{"compound": "a Si vacancy near the interface of SiO2 on 4H-SiC(11-20)", "system": "5.3 Å into the 4H-SiC from interface 2, at a site bonded to 4 C", "method": "HSE06", "remark": "one site in one model; shallow levels aren't counted; the defect moves or rebonds away from this site", "stable charge state in the p-type limit (EF at the top of the 4H-SiC valence band) [e]": 2, "most stable charge state when EF lies at the CBM of 4H-SiC [e]": -3}